First-principles data

At the r²SCAN+rVV10 level, a shorted capacitor of polar (Pca21) Hf0.5Zr0.5O2 (001) between Ti-ended TiC(111) electrodes (8 cation planes thick, ordered alloy, rock-salt TiC strained to fit the film, abrupt single-domain model, polarization counted from cubic fluorite, polarized from bottom to top, with one O moved from the film's outermost layer into the electrode at the bottom interface, one per 79 Å², neutral cell) (remark: not checked against measurements; an electrode reconstructed; the defect may be spread over several sites; the film became distorted at an interface) shows a number of electrons that the defect gives the bottom electrode's own atoms (Bader) of 0.27, a number of electrons that the defect gives the top electrode's own atoms (Bader) of 0.07, a Bader charge of the moved O of -1.42 e and a depth of the moved O past the electrode's first metal plane of 1.09 Å.